First-principles data

[r2SCAN ΔSCF on r2SCAN+rVV10 geometries] adsorbate-free Mo(110), C atom (bonded to 2 H, C and Ga) of intact adsorbed GaEt3, coverage 0.89 per nm² (remark: its lab check passed, but had no case like this; at best metastable, as a reacted form is lower): C 1s binding energy (referenced to the Fermi level, calibrated to one measured line) = 283.73 eV
[RPBE//rev-vdW-DF2] adsorbed Ir(CH3C(O)CC(CH3)O) on Ir(111) (remark: the same calculation in rev-vdW-DF2 missed its lab check): ΔE_form (ref. Ir(s), CH4(g), H2O(g), H2(g)) = 8.08 eV